Computed values

According to r2SCAN+rVV10, the reaction SnCl4(g) → SnCl3* + Cl* (dissociative adsorption) at two top atoms that surface each other across a trough (bare Si and bare Si) on otherwise H-terminated Si(110) (1.25 nm² surface cell) has a zero-point correction to the reaction energy (from the separated reactants to the product) of 0.04 eV.
According to r2SCAN+rVV10, the reaction H* + H* → H2(g) (recombinative desorption) at two neighbouring atoms of a step's edge (Ge-H and Ge-H) on hydrogen-passivated silicon (001) 2×1 surface having SB steps without rebonded edge atoms (4.73 nm² surface cell) (remark: a state with two lone dangling bonds may have a lower, spin-polarized form; its electronic state is in doubt) has a zero-point correction to the reaction energy (to the separated products) of -0.14 eV.